According to HSE06+D3, orthorhombic CS₂ (No. 64) (external pressure of 3 GPa) has a V/N of 21.5 Å^3/atom.